r2SCAN meta-GGA gives AgCaO2 in #67 a ρλ along the worst axis of 121 ×10⁻¹⁶ Ω m².
r2SCAN meta-GGA gives TmCs3F6 in #2 a conduction-band effective mass of 0.49 mₑ.
r²SCAN+rVV10 gives UBa3Te7 in #44 a closest Te–Te contact distance of 2.75 Å, a U–Te nearest-neighbor distance of 3.08 Å and a Ba–Te nearest-neighbor distance of 3.48 Å.
r²SCAN+rVV10 predicts that C12H10CuN12 in P-1 has a valence band edge splitting ΔEv between spin channels of 0.04 eV and a conduction band edge splitting ΔEc between spin channels of 1.67 eV.
r2SCAN meta-GGA predicts that Sn5Nb6La in #166 has a mean atomic volume of 21.4 A^3/atom.
r2SCAN meta-GGA gives Al8Ag2Cu3 in #65 a real relative permittivity (n² − k²) at 633 nm of 13 and a dielectric loss factor ε″ at 633 nm wavelength of 23.
r²SCAN+rVV10 predicts that ordered Mg0.5Zn0.5SnAs2 in #82 has a normalized first moment of the occupied As 4s projected density of states about the VBM of -10.63 eV, an As 4p electron count per atom (filled states) of 4.1 and a normalized first moment of the occupied As 4p projected density of states about the VBM of -2.45 eV.
r2SCAN meta-GGA gives the 119Sn Mössbauer spectrum of SnAg2KF8 in #10 a Sn Mössbauer isomer shift with respect to CaSnO3 or SnO2 of -0.23 mm/s, a quadrupole splitting ΔEQ of Sn of -0.62 mm/s, a principal EFG component Vzz at the Sn site of 7.38 ×10²¹ V/m² and a (Vxx − Vyy)/Vzz at the Sn site of 0.25.
r²SCAN+rVV10 predicts that VTl2RbSe4 in #121 has a density of states effective mass for electrons of 6.0 mₑ, an effective density of states at the conduction band edge at room temperature of 3.7e+20 per cm³, an E_CB2 − E_CB1 of 0.00 eV, a mh of 0.79 mₑ, a density-of-states mass md* for holes of 1.7 mₑ and an effective density of states in the valence band at room temperature of 5.5e+19 per cm³.
r2SCAN meta-GGA gives ordered K1.5Na0.5PuO3 in #15 a conduction-band effective mass of 9.00 mₑ.
r2SCAN meta-GGA predicts that Rb2U2O7 in P21/c has an average volume of rubidium atoms by Bader partitioning of 25.7 Å^3, an average volume of uranium atoms by Bader partitioning of 14.9 Å^3 and an average volume of oxygen atoms by Bader partitioning of 16.4 Å^3.
r2SCAN meta-GGA predicts that SnGa3Mg6 in #14 has a Drude plasma frequency of 3.96 eV, an rms Fermi velocity ⟨v_F²⟩^(1/2) of 7.22 ×10⁵ m/s, a λ × ρ0 of 23.7 ×10⁻¹⁶ Ω m², a lowest free-carrier plasma energy of 2.82 eV, a max. plasma freq. of 5.04 eV and a ρλ product along the best axis of 15.6 ×10⁻¹⁶ Ω m².
r²SCAN+rVV10 gives RhBa4I2Cl in #10 an unscreened intraband plasma energy of 2.31 eV, a lowest bare plasma energy over all polarisations of 1.08 eV, a lowest-energy plasmon of 17.47 eV, an absorptance averaged over the solar spectrum in the opaque limit of 70 %, a daylight transmission at 10 nm thickness of 57 % and a width of the hyperbolic region of 0.46 eV.
r2SCAN meta-GGA gives LaRh3Pd2 in P6/mmm an interband ε2 at 0.5 eV of 106, an interband ε2 at 0.75 eV of 55, an interband ε2 at 1 eV of 38, an interband ε2 at 1.25 eV of 37, an interband ε2 at 1.5 eV of 34 and an interband ε2 at 2 eV of 22.
r2SCAN meta-GGA gives IrRuFeW in #47 an electronic density of states at the Fermi level N(EF) of 0.60 per eV per atom.
r2SCAN meta-GGA gives RuNbTa2 in #123 an unscreened intraband plasma energy of 5.81 eV, a lowest bare plasma energy over all polarisations of 5.76 eV, a lowest-energy plasmon of 15.44 eV, an absorptance averaged over the solar spectrum in the opaque limit of 35 %, a daylight transmission at 10 nm thickness of 11 % and a width of the hyperbolic region of 0.00 eV.
r2SCAN meta-GGA gives TiZrCSe in #186 a bulk elastic modulus of 163 GPa.
r2SCAN meta-GGA predicts that MgTiNiPt in F-43m has a stiffness coefficient c11 of 184 GPa, a stiffness coefficient c12 of 141 GPa and a stiffness coefficient c44 of 91.8 GPa.
r2SCAN meta-GGA predicts that Ga6CoY in #123 has a closest Ga–Ga contact distance of 2.38 Å, a Co–Ga nearest-neighbor distance of 2.43 Å and an Y–Ga nearest-neighbor distance of 3.13 Å.
r2SCAN meta-GGA gives SnIn14Zn in #123 a Zn–In nearest-neighbor distance of 3.19 Å, a closest In–In contact distance of 3.23 Å and an In–Sn nearest-neighbor distance of 3.28 Å.
r²SCAN+U predicts that BaFe3P3O12 in #74 has a Bader partial charge averaged over Ba sites of 1.69 e, a Bader partial charge averaged over Fe sites of 1.71 e, a Bader partial charge averaged over P sites of 3.87 e and a Bader partial charge averaged over O sites of -1.54 e.
r2SCAN meta-GGA predicts that Zn3Sc2Ge in #69 has a logarithmic derivative of the magnetic moment with respect to volume of 0.45 and a K of 89.2 GPa.
r2SCAN meta-GGA predicts that In3Pd5Ba2 in #72 has a Bader partial charge averaged over Ba sites of 1.29 e, a Bader partial charge averaged over Pd sites of -0.71 e and a Bader partial charge averaged over In sites of 0.32 e.
r²SCAN+U predicts that MnNb3(PO4)6 in P1 has a mean atomic volume of 14.0 A^3/atom.
r2SCAN meta-GGA gives BiK3O3 in #217 a principal EFG component Vzz at the K site of 3.71 ×10²¹ V/m², a (Vxx − Vyy)/Vzz at the K site of 0.64, a K NQCC (absolute value) of 5.41 MHz, a maximum potassium nuclear quadrupole resonance (NQR) frequency of 2.88 MHz, a principal EFG component Vzz at the Bi site of -42.8 ×10²¹ V/m² and a (Vxx − Vyy)/Vzz at the Bi site of 0.00.
r²SCAN+rVV10 gives C4H10Cl4S2Te in #4 a convex hull distance ΔE_hull of 14 meV per atom, a cohesive energy per atom of 3.58 eV atom⁻¹, a ρ of 2.17 g/cm^3 and an energy of formation including the spin-orbit interaction of -0.331 eV atom⁻¹.
HSE06 hybrid DFT gives MnCu2Te2 in #216 a computed direct band gap of 1.52 eV and a bandgap calculated with spin–orbit coupling (SOC) of 1.35 eV.
r2SCAN meta-GGA predicts that Re3V2Ti in #123 has an electronic density of states at the Fermi level N(EF) of 0.48 per eV per atom.
r2SCAN meta-GGA gives Sn3Pd12Cr in #123 a Bader partial charge averaged over Cr sites of 1.03 e, a Bader partial charge averaged over Pd sites of -0.30 e and a Bader partial charge averaged over Sn sites of 0.88 e.
r²SCAN+U+rVV10 gives RhFe2I8 in #8 a Fe–I nearest-neighbor distance of 2.51 Å and a Rh–I nearest-neighbor distance of 2.68 Å.
r2SCAN meta-GGA gives AgTmGe in #189 a ρλ along the worst axis of 218 ×10⁻¹⁶ Ω m².
r²SCAN+rVV10 predicts that AmRbSe4 in #125 has a centre of gravity of the occupied Se 4p states with respect to the Fermi energy of -2.72 eV.